Computed values

DFT-r2SCAN run on TiNbSbO6 in Cc finished: total magnetic moment per atom = 0.00 μ_B/atom
PBEsol, at 300 K with vibrations run on NaPd2In in I4/mmm finished: V(300 K) from PBEsol including phonons = 17.02 Å³ per atom